Simulation summary

ScMoCr4 [F-43m]
functional: DFT (r2SCAN)
⟨q<sub>Bader</sub>⟩(Sc): 1.49 e
⟨q<sub>Bader</sub>⟩(Mo): -0.24 e
⟨q<sub>Bader</sub>⟩(Cr): -0.31 e

Mg<sub>6</sub>Si<sub>2</sub>N [Fm-3m]
functional: DFT (r2SCAN)
⟨q<sub>Bader</sub>⟩(Si): -3.04 e
⟨q<sub>Bader</sub>⟩(N): -2.55 e

ZnNb<sub>2</sub>Se<sub>4</sub> [C2/m]
functional: DFT (r2SCAN)
⟨q<sub>Bader</sub>⟩(Zn): 0.88 e
⟨q<sub>Bader</sub>⟩(Nb): 1.33 e
⟨q<sub>Bader</sub>⟩(Se): -0.89 e

AgAu2Te4 [I41/a]
functional: r²SCAN+rVV10
⟨q<sub>Bader</sub>⟩(Ag): 0.18 e
⟨q<sub>Bader</sub>⟩(Au): -0.24 e
⟨q<sub>Bader</sub>⟩(Te): 0.08 e

HoPS<sub>4</sub> [I4<sub>1</sub>/acd]
functional: DFT (r2SCAN)
⟨q<sub>Bader</sub>⟩(Ho): 2.02 e
⟨q<sub>Bader</sub>⟩(P): 1.68 e
⟨q<sub>Bader</sub>⟩(S): -0.93 e

La<sub>2</sub>P<sub>4</sub>O<sub>13</sub> [C222<sub>1</sub>]
functional: DFT (r2SCAN)
⟨q<sub>Bader</sub>⟩(La): 2.35 e
⟨q<sub>Bader</sub>⟩(P): 3.89 e
⟨q<sub>Bader</sub>⟩(O): -1.56 e

Mg2TiFeRh4 [P4/mmm]
functional: DFT (r2SCAN)
⟨q<sub>Bader</sub>⟩(Mg): 1.59 e
⟨q<sub>Bader</sub>⟩(Ti): 1.51 e
⟨q<sub>Bader</sub>⟩(Fe): 0.59 e
⟨q<sub>Bader</sub>⟩(Rh): -1.32 e

6H-RbMgCl<sub>3</sub> [P6<sub>3</sub>/mmc]
functional: r²SCAN+rVV10
⟨q<sub>Bader</sub>⟩(Rb): 0.88 e
⟨q<sub>Bader</sub>⟩(Mg): 1.74 e
⟨q<sub>Bader</sub>⟩(Cl): -0.88 e

Mo3SCl7 [P3m1]
functional: r²SCAN+U+rVV10
⟨q<sub>Bader</sub>⟩(Mo): 1.66 e
⟨q<sub>Bader</sub>⟩(S): -0.82 e
⟨q<sub>Bader</sub>⟩(Cl): -0.59 e

Gd<sub>5</sub>Ir<sub>2</sub> [C2/c]
functional: DFT (r2SCAN)
⟨q<sub>Bader</sub>⟩(Gd): 1.06 e
⟨q<sub>Bader</sub>⟩(Ir): -2.66 e

Ni<sub>5</sub>Ga<sub>2</sub>Si [I4/mmm]
functional: DFT (r2SCAN)
⟨q<sub>Bader</sub>⟩(Ni): -0.19 e
⟨q<sub>Bader</sub>⟩(Ga): 0.29 e
⟨q<sub>Bader</sub>⟩(Si): 0.38 e

C21H48N3NaZn [P1]
functional: r²SCAN+rVV10
⟨q<sub>Bader</sub>⟩(Na): 0.86 e
⟨q<sub>Bader</sub>⟩(Zn): 0.87 e
⟨q<sub>Bader</sub>⟩(C): 0.11 e
⟨q<sub>Bader</sub>⟩(N): -1.15 e
⟨q<sub>Bader</sub>⟩(H): -0.01 e

Sr<sub>4</sub>SnP [P4/mmm]
functional: DFT (r2SCAN)
⟨q<sub>Bader</sub>⟩(Sr): 1.28 e
⟨q<sub>Bader</sub>⟩(Sn): -2.77 e
⟨q<sub>Bader</sub>⟩(P): -2.35 e

AuAg5Te6 [C2/m]
functional: r²SCAN+rVV10
⟨q<sub>Bader</sub>⟩(Ag): 0.18 e
⟨q<sub>Bader</sub>⟩(Au): -0.20 e
⟨q<sub>Bader</sub>⟩(Te): -0.12 e

NaPb [I4<sub>1</sub>/acd]
functional: DFT (r2SCAN)
⟨q<sub>Bader</sub>⟩(Na): 0.79 e
⟨q<sub>Bader</sub>⟩(Pb): -0.79 e

Ca<sub>4</sub>MgAu<sub>5</sub> [P4/mmm]
functional: DFT (r2SCAN)
⟨q<sub>Bader</sub>⟩(Ca): 1.39 e
⟨q<sub>Bader</sub>⟩(Mg): 1.58 e
⟨q<sub>Bader</sub>⟩(Au): -1.43 e

PtCu<sub>5</sub> [C2/m]
functional: DFT (r2SCAN)
⟨q<sub>Bader</sub>⟩(Pt): -0.72 e
⟨q<sub>Bader</sub>⟩(Cu): 0.14 e

K2ZnTe2 [Ibam]
functional: r²SCAN+rVV10
⟨q<sub>Bader</sub>⟩(K): 0.80 e
⟨q<sub>Bader</sub>⟩(Zn): 0.54 e
⟨q<sub>Bader</sub>⟩(Te): -1.07 e

NaCaDyF<sub>6</sub> [P3]
functional: DFT (r2SCAN)
⟨q<sub>Bader</sub>⟩(Na): 0.91 e
⟨q<sub>Bader</sub>⟩(Ca): 1.69 e
⟨q<sub>Bader</sub>⟩(Dy): 2.37 e
⟨q<sub>Bader</sub>⟩(F): -0.83 e

C<sub>32</sub>H<sub>28</sub>Cl<sub>4</sub>CuN<sub>6</sub>O<sub>2</sub> [P-1]
functional: r²SCAN+rVV10
⟨q<sub>Bader</sub>⟩(N): -0.54 e
⟨q<sub>Bader</sub>⟩(H): 0.08 e
⟨q<sub>Bader</sub>⟩(Cu): 1.09 e
⟨q<sub>Bader</sub>⟩(C): 0.13 e
⟨q<sub>Bader</sub>⟩(O): -1.16 e
⟨q<sub>Bader</sub>⟩(Cl): -0.46 e

Rb<sub>2</sub>CaCdBr<sub>6</sub> [P2<sub>1</sub>/c]
functional: r²SCAN+rVV10
⟨q<sub>Bader</sub>⟩(Rb): 0.86 e
⟨q<sub>Bader</sub>⟩(Ca): 1.56 e
⟨q<sub>Bader</sub>⟩(Cd): 1.12 e
⟨q<sub>Bader</sub>⟩(Br): -0.73 e

Pd<sub>7</sub>P<sub>2</sub>Te [I4/mmm]
functional: DFT (r2SCAN)
⟨q<sub>Bader</sub>⟩(Pd): -0.04 e
⟨q<sub>Bader</sub>⟩(P): 0.04 e
⟨q<sub>Bader</sub>⟩(Te): 0.18 e

Rb<sub>2</sub>TiTeSe<sub>2</sub> [Cmcm]
functional: r²SCAN+rVV10
⟨q<sub>Bader</sub>⟩(Rb): 0.80 e
⟨q<sub>Bader</sub>⟩(Ti): 1.65 e
⟨q<sub>Bader</sub>⟩(Te): -1.08 e
⟨q<sub>Bader</sub>⟩(Se): -1.09 e

Mn6O5F7 [P1]
functional: r²SCAN+U
⟨q<sub>Bader</sub>⟩(Mn): 1.87 e
⟨q<sub>Bader</sub>⟩(O): -1.14 e
⟨q<sub>Bader</sub>⟩(F): -0.79 e

ZnFeP2O7 [P-1]
functional: r²SCAN+U
⟨q<sub>Bader</sub>⟩(Zn): 1.45 e
⟨q<sub>Bader</sub>⟩(Fe): 1.54 e
⟨q<sub>Bader</sub>⟩(P): 3.88 e
⟨q<sub>Bader</sub>⟩(O): -1.54 e

C22H24N4O8 [P-1]
functional: r²SCAN+rVV10
⟨q<sub>Bader</sub>⟩(C): 0.50 e
⟨q<sub>Bader</sub>⟩(H): 0.15 e
⟨q<sub>Bader</sub>⟩(O): -1.24 e
⟨q<sub>Bader</sub>⟩(N): -1.21 e

TlCdTeCl [P3m1]
functional: r²SCAN+rVV10
⟨q<sub>Bader</sub>⟩(Tl): 0.65 e
⟨q<sub>Bader</sub>⟩(Cd): 0.72 e
⟨q<sub>Bader</sub>⟩(Te): -0.69 e
⟨q<sub>Bader</sub>⟩(Cl): -0.68 e

TaNiRh [P6<sub>3</sub>/mmc]
functional: DFT (r2SCAN)
⟨q<sub>Bader</sub>⟩(Ta): 1.47 e
⟨q<sub>Bader</sub>⟩(Ni): -0.65 e
⟨q<sub>Bader</sub>⟩(Rh): -0.83 e

NbHPo<sub>2</sub> [R3m]
functional: r²SCAN+rVV10
⟨q<sub>Bader</sub>⟩(Nb): 1.25 e
⟨q<sub>Bader</sub>⟩(H): -0.49 e
⟨q<sub>Bader</sub>⟩(Po): -0.38 e

Sc<sub>4</sub>IrPt<sub>3</sub> [Pmmm]
functional: DFT (r2SCAN)
⟨q<sub>Bader</sub>⟩(Sc): 1.67 e
⟨q<sub>Bader</sub>⟩(Ir): -1.74 e
⟨q<sub>Bader</sub>⟩(Pt): -1.65 e

La6Mg2FeCo [R3m]
functional: DFT (r2SCAN)
⟨q<sub>Bader</sub>⟩(La): 0.77 e
⟨q<sub>Bader</sub>⟩(Mg): -1.01 e
⟨q<sub>Bader</sub>⟩(Fe): -1.23 e
⟨q<sub>Bader</sub>⟩(Co): -1.38 e

BiMnGeO5 [C2/c]
functional: r²SCAN+U
⟨q<sub>Bader</sub>⟩(Bi): 2.03 e
⟨q<sub>Bader</sub>⟩(Mn): 1.88 e
⟨q<sub>Bader</sub>⟩(Ge): 2.44 e
⟨q<sub>Bader</sub>⟩(O): -1.27 e